{"compound": "SrAl4O7", "space_group": "C2/c", "system": "Y substituting for Sr, 1 in 4", "method": "HSE06", "calculated widest band gap in the vicinity of the Fermi level [eV]": 5.311, "calculated energy gap between occupied and unoccupied states [eV]": 0.000, "measured": "SrAl4O7 (C2/c): optical gap 5.11 eV (powder, doped with 15% Dy3+, combustion synthesis, UV absorption)"}
{"compound": "HfTi2GeO8", "space_group": "Pmm2, orthorhombic", "method": "r2SCAN", "calculated widest band gap in the vicinity of the Fermi level [eV]": 2.313, "calculated energy gap between occupied and unoccupied states [eV]": 2.313}
{"compound": "ordered Mg0.2Zn0.8S0.6Te0.4", "space_group": "Cm, monoclinic", "system": "V_Te^× (next to 1 Mg and 3 Zn), 30-atom supercell", "method": "GW (G0W0@r2SCAN)", "calculated widest band gap in the vicinity of the Fermi level [eV]": 1.977, "calculated energy gap between occupied and unoccupied states [eV]": 1.977}
{"compound": "CuInCl4", "space_group": "I-4, tetragonal", "method": "HSE06", "calculated widest band gap in the vicinity of the Fermi level [eV]": 2.932, "calculated energy gap between occupied and unoccupied states [eV]": 2.932}
{"compound": "α-NiMoO4", "system": "H_O (site 5 of 5), substituted fraction x = 1/16", "method": "HSE06", "calculated widest band gap in the vicinity of the Fermi level [eV]": 2.585, "calculated energy gap between occupied and unoccupied states [eV]": 2.585, "net spin magnetisation per cell [μB]": 7, "max. atomic spin moment m_s [μB]": 1.739, "measured": "undoped NiMoO4 (C2/m): band gap 2.2 eV"}
{"compound": "AlN", "space_group": "F-43m", "system": "Pd substituting for Al, 1 in 27", "method": "vdW-DF-cx", "calculated widest band gap in the vicinity of the Fermi level [eV]": 1.577, "calculated energy gap between occupied and unoccupied states [eV]": 0.097, "measured": "undoped AlN (zincblende, F-43m): band gap 5.34 eV"}
{"compound": "NaZr2TiF11", "space_group": "C2/m, monoclinic", "method": "HSE06+SOC", "calculated widest band gap in the vicinity of the Fermi level [eV]": 6.652, "calculated energy gap between occupied and unoccupied states [eV]": 1.436, "max. atomic spin moment m_s [μB]": 1.671, "maximum absolute site-resolved orbital moment m_orb [μB]": 0.085}
{"compound": "Fr2GeP2", "space_group": "Ibam, orthorhombic", "system": "Ge_i^×, 30-atom supercell", "method": "CAM-B3LYP", "calculated widest band gap in the vicinity of the Fermi level [eV]": 3.734, "calculated energy gap between occupied and unoccupied states [eV]": 3.734}